We ran PBEsol on the Pd₂CuIn (11-20) surface [P3m1, No. 156] (thickness t = 5.8 Å) and found that its surface energy is 1.08 J/m2. We ran AM05 on the V₇Mo₂ (001) surface [C2/m, No. 12] (thickness t = 8.5 Å) (remark: doubtful: it includes the strain energy of another functional's geometry) and found that its surface energy is 3.17 J/m2. When the PdNiSb (110) surface [F-43m, No. 216] (thickness t = 6.2 Å) is calculated with PBEsol, the surface energy is 1.25 J/m2. When the CsCu₅Se₃ (100) surface [Pmma, No. 51] (thickness t = 19.8 Å) is calculated with vdW-DF2 (remark: doubtful: it includes the strain energy of another functional's geometry), the surface energy is 0.36 J/m2. We ran LDA on the Ba₃Au (11-20) surface [R-3m, No. 166] (thickness t = 6.9 Å) and found that its surface energy is 0.67 J/m2. We ran MACE-MPA-0 (machine-learned potential) on the CuInSn (101) surface [P4₂/mmc, No. 131] (thickness t = 14.6 Å) and found that its surface energy is 0.46 J/m2. When the Mg₂La₃In (110) surface [P4/mmm, No. 123] (thickness t = 5.5 Å) is calculated with MACE-MPA-0 (machine-learned potential), the surface energy is 0.67 J/m2. We ran HSE06 on the IrCo₄Al₅ (110) surface [P4/mmm, No. 123] (thickness t = 8.1 Å) (remark: doubtful: it includes the strain energy of another functional's geometry) and found that its surface energy is 2.43 J/m2.